* PbAl2HfO6 (P4/mmm): r2SCAN+rVV10 conduction-band effective mass 0.55 m0
* Hf$_{3}$ZrO$_{8}$ (No. 123): GLLB-SC conduction-band effective mass 1.05 m0
* GaAlBSb$_{3}$ (No. 20): PBE conduction-band effective mass 0.07 m0
* SnGeSSe (No. 6), +3% biaxial strain parallel to (001): LDA (remark: doubtful) conduction-band effective mass 0.26 m0
* rock-salt CaO (No. 225): GLLB-SC conduction-band effective mass 0.64 m0 [lab value: CaO (phase not stated): electron mass 0.5 m_e (700 K, Hall mobility)]
* K$_{2}$TaNbO$_{6}$ (No. 123): PBEsol (remark: doubtful) conduction-band effective mass 0.40 m0
* PbZrO$_{3}$ (No. 99), (100)-plane biaxial strain: +3.6%, cell clamped out of plane: PBE conduction-band effective mass 0.35 m0
* InAlSb2 (F-43m): PBE conduction-band effective mass 0.05 m0
* LuGaO$_{3}$ (No. 194), strained +2.25% in shear between [0001] and [11-20]: PBEsol conduction-band effective mass 0.29 m0
* Zn$_{6}$SeTe$_{5}$ (No. 8): PBE+D3 conduction-band effective mass 0.10 m0
* Li$_{2}$BiNbO$_{6}$ (No. 148): PBEsol conduction-band effective mass 0.70 m0
* Bi$_{2}$Sb$_{2}$S$_{3}$Se$_{3}$ (No. 160), pressurized to 1 GPa: r²SCAN conduction-band effective mass 0.20 m0